Simulation summary

1. MnSn4TeSe4 [I4/m]: DFT (r2SCAN) hole mass (harmonic mean over directions) 0.296 m_e, largest spin moment on one atom 4.432 μB, energy of mixing from MnSn4Te5 and MnSn4Se5 in the I4 structure 9.926 meV/atom